Calculated properties

BaSrCa2Si2 [P21/m] | DFT-r2SCAN | magnetization M: 0.00 μ_B/atom